First-principles data

Within AFQMC on cohesion (with the RPA's size correction), KInO2 (R-3m) is found to have an E_coh (AFQMC) of 4.10 eV atom⁻¹ and a ratio of the correlation contribution to the total cohesive energy of 46 %.